Formula & Space group & Functional & ⟨ε_∞⟩ & Directionally averaged long-wavelength refractive index \\
\hline
CaBiAlO4 & C2/m & r2SCAN+D3(BJ) & 3.465 & 1.861 \\